Computed values

crystal	space group	system	functional	average volume per atom [Å³/atom]
NbCrCo	Imma	-	r2SCAN	13.0
YFI2	P63/mmc	-1.5% biaxial strain in the (11-20) plane	vdW-DF	29.3